DFT results

## Zn-alloyed rock-salt CaO containing 2 Zn in place of Ca per 16 formula units, one quasi-random cell, stress-free, space group Fmmm, pseudocubic axes a ≤ b ≤ c, single domain at 0 K and fixed strain
LDA results
remark: the same calculation in r2SCAN+rVV10 missed its lab check; functionals disagree on whether it's polar
minimum principal static relative permittivity: 26.5
intermediate principal value of the static permittivity tensor: 35.2
maximum principal static relative permittivity: 82.7

## (Sc, F) co-substituted perovskite SrZrO3 (1 Sc on Zr sites and 1 F on O sites per 8 formula units), lowest arrangement found, stress-free, space group P1, pseudocubic axes a ≤ b ≤ c, single domain at 0 K and fixed strain
r2SCAN+rVV10 with PBEsol's Born charges and ε∞ results
remark: this method missed its lab check; the cell is polar, so this may be a frozen ferroelectric's response
minimum principal static relative permittivity: 27.9
intermediate principal value of the static permittivity tensor: 30.8
maximum principal static relative permittivity: 33.1

## perovskite phase of LaLuO3, (111) film at 0% biaxial strain, space group Pnma, pseudocubic axes a ≤ b ≤ c, single domain at 0 K and fixed strain
r2SCAN+rVV10 with PBEsol's Born charges and ε∞ results
remark: not checked against measurements
minimum principal static relative permittivity: 25.8
intermediate principal value of the static permittivity tensor: 28.6
maximum principal static relative permittivity: 34.3

## perovskite SrTiO3 with 4 Ba for Sr in 8 formula units, one quasi-random cell, (110) film clamped to the lattice of SrRuO3, space group Cc, pseudocubic axes a ≤ b, single domain at 0 K and fixed strain
PBEsol results
remark: the same calculation in r2SCAN+rVV10 missed its lab check; functionals disagree over twofold along one direction; functionals give different space groups; for one orientation of the dopants; the cell is polar, so this may be a frozen ferroelectric's response; omits the quantum motion that keeps real SrTiO3 non-polar
minimum principal static relative permittivity: 69.1
intermediate principal value of the static permittivity tensor: 96.9
maximum principal static relative permittivity: 540

## perovskite-phase BaZrO3 with 2 scandium substituted for zirconium and 1 oxygen vacancy for every 8 formula units, lowest arrangement found, stress-free, space group P4/mmm, pseudocubic axes a ≤ b ≤ c, single domain at 0 K and fixed strain
r2SCAN+rVV10 with PBEsol's Born charges and ε∞ results
remark: this method missed its lab check; functionals disagree on whether it's polar; its symmetry isn't settled
minimum principal static relative permittivity: 40.4
intermediate principal value of the static permittivity tensor: 40.4
maximum principal static relative permittivity: 42.9

## (Ca, Zr) co-substituted perovskite BaTiO3 (1 Ca on Ba sites and 1 Zr on Ti sites per 8 formula units), one quasi-random cell, stress-free, space group R3m, pseudocubic axes a ≤ b ≤ c, single domain at 0 K and fixed strain
r2SCAN+rVV10 with PBEsol's Born charges and ε∞ results
remark: this method missed its lab check; the cell is polar, so this may be a frozen ferroelectric's response
minimum principal static relative permittivity: 30.2
intermediate principal value of the static permittivity tensor: 59.1
maximum principal static relative permittivity: 59.1

## perovskite KTaO3, (111) film at +2% biaxial strain, space group Cm, pseudocubic axes a ≤ b ≤ c, single domain at 0 K and fixed strain
LDA results
remark: the same calculation in r2SCAN+rVV10 missed its lab check; functionals disagree over twofold along one direction; functionals disagree on how polar it is; the cell is polar, so this may be a frozen ferroelectric's response; the soft mode is very sensitive to the pseudopotentials
minimum principal static relative permittivity: 350
intermediate principal value of the static permittivity tensor: 1200
maximum principal static relative permittivity: 1560

## perovskite SrTiO3 with 1 Ba for Sr and 1 Hf for Ti in 8 formula units, one quasi-random cell, stress-free, space group R3, pseudocubic axes a ≤ b ≤ c, single domain at 0 K and fixed strain
r2SCAN+rVV10 with PBEsol's Born charges and ε∞ results
remark: this method missed its lab check; the cell is polar, so this may be a frozen ferroelectric's response; omits the quantum motion that keeps real SrTiO3 non-polar
minimum principal static relative permittivity: 68.4
intermediate principal value of the static permittivity tensor: 114
maximum principal static relative permittivity: 114

## anatase TiO2 with 1 Nd for Ti and 1 F for O in 16 formula units, lowest arrangement found, stress-free, space group P1, the ideal anatase cell's axes a ≤ b, single domain at 0 K and fixed strain
LDA results
remark: the same calculation in r2SCAN+rVV10 missed its lab check; the cell is polar, so this may be a frozen ferroelectric's response
minimum principal static relative permittivity: 26.0
intermediate principal value of the static permittivity tensor: 42.0
maximum principal static relative permittivity: 71.5

## perovskite CaTiO3:K,Ta with 1 K_Ca and 1 Ta_Ti per 8 formula units, one quasi-random cell, stress-free, space group P1, pseudocubic axes a ≤ b ≤ c, single domain at 0 K and fixed strain
PBEsol results
remark: the same calculation in r2SCAN+rVV10 missed its lab check; the perovskite cell's tilts and polarity may come from its cation order; the cell is polar, so this may be a frozen ferroelectric's response; r2SCAN+rVV10 overestimates undoped CaTiO3's permittivity
minimum principal static relative permittivity: 83.8
intermediate principal value of the static permittivity tensor: 180
maximum principal static relative permittivity: 237

## perovskite SrHfO3 with 4 Sn for Hf in 8 formula units, one quasi-random cell, stress-free, space group P-1, pseudocubic axes a ≤ b ≤ c, single domain at 0 K and fixed strain
r2SCAN+rVV10 with PBEsol's Born charges and ε∞ results
remark: this method missed its lab check
minimum principal static relative permittivity: 18.8
intermediate principal value of the static permittivity tensor: 20.3
maximum principal static relative permittivity: 22.2

## rutile-phase TiO2 containing 2 In in place of Ti and 1 vacant O site per 24 formula units, lowest arrangement found, stress-free, space group P1, the ideal rutile cell's axes a ≤ b, single domain at 0 K and fixed strain
r2SCAN+rVV10 with PBEsol's Born charges and ε∞ results
remark: this method missed its lab check; the rutile cell can't hold a distortion that may lower it; the cell is polar, so this may be a frozen ferroelectric's response; undoped rutile TiO2 comes out much too soft
minimum principal static relative permittivity: 102
intermediate principal value of the static permittivity tensor: 208
maximum principal static relative permittivity: 289

## a (110) superlattice of rock-salt MgO and ZnO, 2 and 2 cation planes in turn, stress-free, space group Pmmn, pseudocubic axes a ≤ b, single domain at 0 K and fixed strain
r2SCAN+rVV10 with PBEsol's Born charges and ε∞ results
remark: not checked against measurements; r2SCAN+rVV10 misses the rise in permittivity seen in real (Be,Mg)O films
minimum principal static relative permittivity: 13.7
intermediate principal value of the static permittivity tensor: 14.3
maximum principal static relative permittivity: 16.2